Simulation summary

compound	case	theory	C_Q(⁶⁷Zn) [MHz]	asymmetry of the EFG tensor	Voronoi atomic spin population ρ [electrons]	s-projected spin magnetization within the atom's PAW sphere [electrons]	site-projected net spin of p character (PAW sphere) [electrons]	d-projected spin magnetization within the atom's PAW sphere [electrons]
zinc(II) oxide	nitrogen–nitrogen defect pair (N_O–N_O), charge -1, spin 1/2, about Cs symmetry, nucleus: Zn with 1 N at 1.93 Å and 3 O at 2.00 to 2.02 Å, 1.93 Å from the atom with the most spin	hybrid DFT (HSE06)	-19.5	0.46	0.000	-0.004	-0.001	0.008